Computed values

According to r2SCAN, Ta<sub>3</sub>Zn<sub>2</sub>Bi<sub>3</sub>O<sub>14</sub> (space group R-3m, rhombohedral) has a 6s-projected electron count per Bi site in the occupied bands of 1.9, a centre of gravity of the occupied Bi 6s states with respect to the top of the valence band of -8.30 eV, a 6p-projected electron count per Bi site in the occupied bands of 1.2, a centre of gravity of the occupied Bi 6p states with respect to the top of the valence band of -3.80 eV, a 3d-projected electron count per Zn site in the occupied bands of 9.9 and a centre of gravity of the occupied Zn 3d states with respect to the top of the valence band of -4.72 eV.
At the r2SCAN level, AlPdRbF<sub>6</sub> (space group Pnma, orthorhombic) shows a shear modulus μ of 28.6 GPa, a modulus of elasticity in tension of 69.8 GPa, a Poisson's ratio of 0.22, a D<sub>calc</sub> of 4.25 g/cm³, a bulk modulus (K) of 39.1 GPa and a universal anisotropy of 0.76.
According to r2SCAN, MnAsSe (space group Pmn2<sub>1</sub>, orthorhombic) has a 4p-projected electron count per Se site in the occupied bands of 4.6 and a mean energy of the filled selenium 4p states measured from the Fermi level of -4.05 eV.
At the r²SCAN+rVV10 level, La3SeS3 (space group R-3) shows a mean energy of the filled sulfur 3p states measured from the Fermi level of -4.06 eV.
At the r2SCAN level, IrAgF<sub>5</sub> (space group C2/c, monoclinic) shows a C44 of 11.5 GPa, a C55 of 26.9 GPa, a C66 of 7.1 GPa, a C15 of 0.5 GPa, a C25 of -3.6 GPa and a C35 of 5.6 GPa.
At the r2SCAN level, RbHP2O6 (space group C2/c) shows a magnitude of the H quadrupole coupling constant of 0.040 MHz, a maximum hydrogen nuclear quadrupole resonance (NQR) frequency of 0.034 MHz, a main component V<sub>zz</sub> of the EFG tensor at P of -7.90 ×10²¹ V/m² and an EFG asymmetry parameter η at the P site of 0.49.
According to r²SCAN shifted to the HSE06 gap, Ti<sub>12</sub>Bi<sub>15</sub>SrO<sub>48</sub> (space group P1, triclinic) has a calculated offset of the absorption onset above the band gap of 0.12 eV, an E<sub>onset</sub> (direct absorption, α = 10/μm) of 4.12 eV, an α at 589 nm (direct transitions only) of 4.8 per μm and a maximum theoretical PV efficiency for a 0.5-micrometer-thick absorber (direct absorption only) of 18.8 %.
At the r²SCAN+rVV10 level, SrCaBr4 (space group P2/m) shows a mean Sr Bader volume of 19.4 Å3, a mean Ca Bader volume of 14.0 Å3 and a mean Br Bader volume of 42.1 Å3.
At the r2SCAN level, AlGa<sub>3</sub>Mg<sub>4</sub>Sr<sub>2</sub> (space group P-4m2, tetragonal) shows a D(E<sub>F</sub>) of 0.48 per eV per atom.
At the r2SCAN level, TiTaNb14 (space group Cmmm) shows an absorption cross section per unit volume of a small sphere in water from 400 to 700 nm of 14 μm²/μm³ and an absorption cross section per unit volume of a small sphere in water from 700 to 1350 nm of 4.1 μm²/μm³.
At the r2SCAN level, Ni<sub>7</sub>Ta<sub>2</sub> (space group C2/m, monoclinic) shows a mean Ta Bader volume of 13.3 Å3 and a mean Ni Bader volume of 11.4 Å3.
According to r2SCAN, vanadium (V) (space group Fddd, orthorhombic) has an average QTAIM charge of V of 0.00 e.
At the r2SCAN level, ScBi<sub>2</sub>O<sub>4</sub>F (space group P4/mmm, tetragonal) shows an energy separation between the two highest valence bands of 0.48 eV.
According to r2SCAN, ZnIr<sub>2</sub>MgSc<sub>4</sub> (space group R-3m, rhombohedral) has a PDOS(E<sub>F</sub>) of scandium 3d orbitals per eV per atom of Sc of 0.66, a PDOS(E<sub>F</sub>) of iridium 5d orbitals per eV per atom of Ir of 0.26 and a PDOS(E<sub>F</sub>) of zinc 3d orbitals per eV per atom of Zn of 0.020.
According to r2SCAN, Mn2GaC (space group R-3m) has an average QTAIM charge of Mn of 0.82 e, an average QTAIM charge of Ga of -0.27 e and an average QTAIM charge of C of -1.37 e.
According to r2SCAN, Rh<sub>9</sub>MoNb<sub>2</sub> (space group P4/mmm, tetragonal) has a minimum Mo–Rh interatomic distance of 2.69 Å, a Rh–Rh nearest-neighbor distance of 2.69 Å and a minimum Nb–Rh interatomic distance of 2.72 Å.
At the r2SCAN level, GaMnFe<sub>2</sub> (space group P4/mmm, tetragonal) shows a D(E<sub>F</sub>) of 0.57 per eV per atom.
According to r2SCAN, Sr<sub>2</sub>CsAtO<sub>6</sub> (space group R3, rhombohedral) has a ΔH<sub>f</sub> of -1.70 eV per atom.
At the r²SCAN+U level, Ni<sub>3</sub>PtO<sub>8</sub>B<sub>2</sub> (space group C2/m, monoclinic) shows a magnitude of m<sub>s</sub>(Ni) with SOC of 1.71 Bohr magnetons.
At the HSE06 level, Ti<sub>5</sub>Fe<sub>7</sub>O<sub>18</sub> (space group P1, triclinic) shows a calculated smallest direct band-gap energy E<sub>g</sub>,dir of 1.45 eV.
At the r2SCAN level, Al<sub>2</sub>AuTi<sub>3</sub> (space group P4/mmm, tetragonal) shows a DOS at the Fermi level (SOC included) of 0.60 per eV per atom.
According to r²SCAN+U+rVV10, NiSbO2I (space group P21/m) has an in-plane electron mass of 14 m_0, a conduction-band density-of-states effective mass of 8.1 m_0, a N<sub>c</sub> at 300 K of 5.8e+20 cm⁻³, an energy difference from the first conduction band to the next with the same spin of 0.02 eV, a m<sub>h</sub> of 1.1 m_0 and an in-plane hole effective mass of 0.72 m_0.
According to r2SCAN, Pd3Al2 (space group I4/mmm) has a 4d-projected electron count per Pd site in the occupied bands of 9.4, a mean energy of the filled palladium 4d states measured from the Fermi level of -3.62 eV, a 3p-projected electron count per Al site in the occupied bands of 2.1 and a mean energy of the filled aluminum 3p states measured from the Fermi level of -4.22 eV.
At the r2SCAN level, sodium hydrogen difluoride (NaHF<sub>2</sub>) (space group Pnnm, orthorhombic) shows a C44 of 8.7 GPa, a C55 of 16.1 GPa and a C66 of 20.5 GPa.